DFT results

Formula	Space group	Method	Result
Zn2CdTe3	#36	r2SCAN+rVV10	energy of formation -0.51 eV per atom
Sr2AsBr	#12	DFT (PBEsol)	highest zone-centre vibration of the computed cell 167.2 cm⁻¹